Calculated properties

one H sitting in an O vacancy of amorphous In-Ga oxide having In:Ga = 2:1 / HISS (remark: a learned potential made the glass; not checked against measurements; leaves out sites that trap nothing; some of its traps are shallow in r2SCAN, and may ionise in a larger cell) / standard deviation of the (+1/-1) charge transition level over sites: 0.30 eV / site-to-site variation (standard deviation) of the +1/-1 level, after any energetically favourable hop at each charge: 0.30 eV
V_O defect in amorphous InGaZnO4 with a low density of 5.53 g/cm³ / r²SCAN (remark: a learned potential made the glass; not checked against measurements; the RPA puts such levels lower in energy; some of its traps are shallow in r2SCAN, and may ionise in a larger cell) / standard deviation of the (+2/0) charge transition level over sites: 0.26 eV / site-to-site variation (standard deviation) of the +2/0 level, after any energetically favourable hop at each charge: 0.28 eV / std. dev. over sites of the (+2/0) charge-state transition level, both charges at a fixed site: 0.28 eV
amorphous indium gallium oxide (In:Ga = 1:2 in atomic ratio) with interstitial hydrogen / HSE06 (relaxed in HSE06) (remark: a learned potential made the glass; not checked against measurements; the RPA puts such levels lower in energy) / standard deviation over sites of the (+1/-1) transition level (only hydride configurations counted for charge -1): 0.20 eV
Cl_O defect in a-In-Ga-Zn-O with a cation ratio of In:Ga:Zn = 10:1:1 / r²SCAN (remark: a learned potential made the glass; not checked against measurements; some sites trap no further electrons; some of its traps are shallow in r2SCAN, and may ionise in a larger cell) / standard deviation of the (+1/-1) charge transition level over sites: 0.46 eV
V_O in amorphous In-Ga-Zn-O (In:Ga:Zn = 2:1:1 at. ratio) / HISS (remark: a learned potential made the glass; not checked against measurements; some of its traps are shallow in r2SCAN, and may ionise in a larger cell) / standard deviation of the (+2/0) charge transition level over sites: 0.38 eV / site-to-site variation (standard deviation) of the +2/0 level, after any energetically favourable hop at each charge: 0.36 eV / std. dev. over sites of the (+2/0) charge-state transition level, both charges at a fixed site: 0.35 eV
O vacancy occupied by two H in amorphous In-Ga-Zn oxide with In:Ga:Zn = 5:1:3 / HSE (remark: a learned potential made the glass; not checked against measurements; the RPA puts such levels lower in energy) / standard deviation of the (+2/0) charge transition level over sites: 0.26 eV / site-to-site variation (standard deviation) of the +2/0 level, after any energetically favourable hop at each charge: 0.18 eV
interstitial H in amorphous In-Ga-Zn oxide (In:Ga:Zn = 1:4:1) / r²SCAN (remark: a learned potential made the glass; not checked against measurements; the RPA puts such levels lower in energy; some of its traps are shallow in r2SCAN, and may ionise in a larger cell) / standard deviation of the (+1/-1) charge transition level over sites: 0.17 eV / site-to-site variation (standard deviation) of the +1/-1 level, after any energetically favourable hop at each charge: 0.15 eV
an O vacancy holding one H in amorphous In-Zn oxide (In:Zn = 1:3) / r²SCAN (remark: a learned potential made the glass; not checked against measurements; the RPA puts such levels lower in energy; some of its traps are shallow in r2SCAN, and may ionise in a larger cell) / standard deviation of the (+1/-1) charge transition level over sites: 0.25 eV / site-to-site variation (standard deviation) of the +1/-1 level, after any energetically favourable hop at each charge: 0.26 eV
V_OH defect (one H inside an O vacancy) in a-In-Ga-Zn-O with In:Ga:Zn = 1:1:4 / HSE06 (relaxed in HSE06) (remark: a learned potential made the glass; not checked against measurements; the RPA puts such levels lower in energy; some of its traps are shallow in r2SCAN, and may ionise in a larger cell) / standard deviation of the (+1/-1) charge transition level over sites: 0.20 eV / site-to-site variation (standard deviation) of the +1/-1 level, after any energetically favourable hop at each charge: 0.18 eV
N_O in a-In2O3 / HSE06 (relaxed in HSE06) (remark: a learned potential made the glass; not checked against measurements, and a related check on crystals missed) / standard deviation of the (+1/-1) charge transition level over sites: 0.23 eV / standard deviation of the (+1/0) charge transition level over sites: 0.41 eV / standard deviation of the (0/-1) charge transition level over sites: 0.41 eV / site-to-site spread (1σ) in the (+1/-1) defect level position above Ev: 0.26 eV / site-to-site spread (1σ) in the (+1/0) defect level position above Ev: 0.42 eV / site-to-site spread (1σ) in the (0/-1) defect level position above Ev: 0.41 eV
N_O defect in a-In-Ga-Zn-O with a cation ratio of In:Ga:Zn = 2:3:1 / DD-PBE0 (remark: a learned potential made the glass; not checked against measurements, and a related check on crystals missed) / standard deviation of the (+1/-1) charge transition level over sites: 0.26 eV / site-to-site spread (1σ) in the (+1/-1) defect level position above Ev: 0.24 eV
V_O in amorphous In-Ga-O (In:Ga = 1:1 at. ratio) / r²SCAN (remark: a learned potential made the glass; not checked against measurements; the RPA puts such levels lower in energy; some of its traps are shallow in r2SCAN, and may ionise in a larger cell) / standard deviation of the (+2/0) charge transition level over sites: 0.42 eV / site-to-site variation (standard deviation) of the +2/0 level, after any energetically favourable hop at each charge: 0.39 eV / std. dev. over sites of the (+2/0) charge-state transition level, both charges at a fixed site: 0.35 eV
Cl_O defect in a-In-Ga-Zn-O with a cation ratio of In:Ga:Zn = 1:3:6 / DD-PBE0 (remark: a learned potential made the glass; not checked against measurements; some of its traps are shallow in r2SCAN, and may ionise in a larger cell) / standard deviation of the (+1/-1) charge transition level over sites: 0.44 eV
amorphous indium zinc oxide (In:Zn = 1:5 in atomic ratio) with interstitial oxygen / r²SCAN (remark: a learned potential made the glass; not checked against measurements, and a related check on crystals missed) / standard deviation of the (0/-2) charge transition level over sites: 0.21 eV / site-to-site spread (1σ) in the (0/-2) defect level position above Ev: 0.16 eV
interstitial oxygen in amorphous indium gallium zinc oxide (In:Ga:Zn = 3:1:2) / r²SCAN (remark: a learned potential made the glass; not checked against measurements, and a related check on crystals missed) / standard deviation of the (0/-2) charge transition level over sites: 0.14 eV / site-to-site spread (1σ) in the (0/-2) defect level position above Ev: 0.13 eV
O vacancy holding two H in amorphous In-Ga oxide (In:Ga = 3:1) / r²SCAN (remark: a learned potential made the glass; not checked against measurements; the RPA puts such levels lower in energy) / standard deviation of the (+2/0) charge transition level over sites: 0.16 eV / site-to-site variation (standard deviation) of the +2/0 level, after any energetically favourable hop at each charge: 0.14 eV
interstitial H in amorphous Ga-Zn oxide (Ga:Zn = 1:1) / HSE06 (relaxed in HSE06) (remark: a learned potential made the glass; not checked against measurements; the RPA puts such levels lower in energy; some of its traps are shallow in r2SCAN, and may ionise in a larger cell) / standard deviation of the (+1/-1) charge transition level over sites: 0.15 eV / site-to-site variation (standard deviation) of the +1/-1 level, after any energetically favourable hop at each charge: 0.14 eV
F_O defect in a-In-Ga-Zn-O with a cation ratio of In:Ga:Zn = 3:1:1 / HSE (remark: a learned potential made the glass; not checked against measurements; some sites trap no further electrons; some of its traps are shallow in r2SCAN, and may ionise in a larger cell) / standard deviation of the (+1/-1) charge transition level over sites: 0.29 eV
N on O's site in amorphous In-Zn oxide (In:Zn = 1:1) / r²SCAN (remark: a learned potential made the glass; not checked against measurements, and a related check on crystals missed; a single hole may be bound too weakly) / standard deviation of the (+1/0) charge transition level over sites: 0.35 eV / standard deviation of the (0/-1) charge transition level over sites: 0.24 eV / site-to-site spread (1σ) in the (+1/0) defect level position above Ev: 0.39 eV / site-to-site spread (1σ) in the (0/-1) defect level position above Ev: 0.27 eV
interstitial H in amorphous Ga-Zn oxide (Ga:Zn = 1:5) / HSE06 (relaxed in HSE06) (remark: a learned potential made the glass; not checked against measurements; the RPA puts such levels lower in energy) / standard deviation over sites of the (+1/-1) transition level (only hydride configurations counted for charge -1): 0.22 eV
Cl_O defect in a-In-Ga-Zn-O with a cation ratio of In:Ga:Zn = 5:1:6 / HISS (remark: a learned potential made the glass; not checked against measurements; some sites trap no further electrons; some of its traps are shallow in r2SCAN, and may ionise in a larger cell) / standard deviation of the (+1/-1) charge transition level over sites: 0.42 eV
V_OH defect (one H inside an O vacancy) in a-In-Ga-Zn-O with In:Ga:Zn = 1:3:2 / HSE (remark: a learned potential made the glass; not checked against measurements; the RPA puts such levels lower in energy; some of its traps are shallow in r2SCAN, and may ionise in a larger cell) / standard deviation of the (+1/-1) charge transition level over sites: 0.33 eV / site-to-site variation (standard deviation) of the +1/-1 level, after any energetically favourable hop at each charge: 0.28 eV
F_O defect in a-In-Zn-O (In/Zn = 1/2) / HSE (remark: a learned potential made the glass; not checked against measurements; some sites trap no further electrons; some of its traps are shallow in r2SCAN, and may ionise in a larger cell) / standard deviation of the (+1/-1) charge transition level over sites: 0.41 eV
N_O defect in a-In-Ga-Zn-O with a cation ratio of In:Ga:Zn = 2:1:2 / HSE (remark: a learned potential made the glass; not checked against measurements, and a related check on crystals missed; a single hole may be bound too weakly) / standard deviation of the (+1/0) charge transition level over sites: 0.41 eV / standard deviation of the (0/-1) charge transition level over sites: 0.36 eV / site-to-site spread (1σ) in the (+1/0) defect level position above Ev: 0.43 eV / site-to-site spread (1σ) in the (0/-1) defect level position above Ev: 0.37 eV
O vacancy occupied by two H in amorphous In-Ga-Zn oxide with In:Ga:Zn = 3:2:1 / r²SCAN (remark: a learned potential made the glass; not checked against measurements; the RPA puts such levels lower in energy) / standard deviation of the (+2/0) charge transition level over sites: 0.19 eV / site-to-site variation (standard deviation) of the +2/0 level, after any energetically favourable hop at each charge: 0.24 eV
an O vacancy in amorphous Ga2O3 / HSE (remark: a learned potential made the glass; not checked against measurements; the RPA puts such levels lower in energy) / standard deviation of the (+2/0) charge transition level over sites: 0.39 eV / site-to-site variation (standard deviation) of the +2/0 level, after any energetically favourable hop at each charge: 0.31 eV / std. dev. over sites of the (+2/0) charge-state transition level, both charges at a fixed site: 0.35 eV
V_O in amorphous Ga-Zn-O (Ga:Zn = 5:1 at. ratio) / DD-PBE0 (remark: a learned potential made the glass; not checked against measurements) / standard deviation of the (+2/0) charge transition level over sites: 0.31 eV / site-to-site variation (standard deviation) of the +2/0 level, after any energetically favourable hop at each charge: 0.31 eV / std. dev. over sites of the (+2/0) charge-state transition level, both charges at a fixed site: 0.30 eV
amorphous indium zinc oxide (In:Zn = 5:1 in atomic ratio) with interstitial oxygen / HISS (remark: a learned potential made the glass; not checked against measurements, and a related check on crystals missed) / standard deviation of the (0/-2) charge transition level over sites: 0.18 eV / site-to-site spread (1σ) in the (0/-2) defect level position above Ev: 0.23 eV
interstitial hydrogen in amorphous indium gallium zinc oxide (In:Ga:Zn = 2:2:1) / r²SCAN (remark: a learned potential made the glass; not checked against measurements; the RPA puts such levels lower in energy; some of its traps are shallow in r2SCAN, and may ionise in a larger cell) / standard deviation of the (+1/-1) charge transition level over sites: 0.24 eV / site-to-site variation (standard deviation) of the +1/-1 level, after any energetically favourable hop at each charge: 0.24 eV
interstitial hydrogen in amorphous indium gallium zinc oxide (In:Ga:Zn = 4:2:3) / DD-PBE0 (remark: a learned potential made the glass; not checked against measurements; some of its traps are shallow in r2SCAN, and may ionise in a larger cell) / standard deviation of the (+1/-1) charge transition level over sites: 0.22 eV / site-to-site variation (standard deviation) of the +1/-1 level, after any energetically favourable hop at each charge: 0.21 eV
Cl_O defect in a-In-Ga-Zn-O with a cation ratio of In:Ga:Zn = 1:1:2 / HSE06 (relaxed in HSE06) (remark: a learned potential made the glass; not checked against measurements; some of its traps are shallow in r2SCAN, and may ionise in a larger cell) / standard deviation of the (+1/-1) charge transition level over sites: 0.44 eV